First-principles data

At the hybrid DFT (HSE06) level, lithium at the sodium position (next to 4 F and 2 H) in F3HNa4 (Pm-3m) (site fraction 1/16) shows a computed largest gap near E_F of 6.758 eV and a computed gap between the highest occupied and lowest unoccupied levels of 6.758 eV.
According to DFT-PBEsol, the (100) surface of In2GaAs3 (Cmc21) (12.3 Å film) has a surface energy γ of 0.49 J m⁻².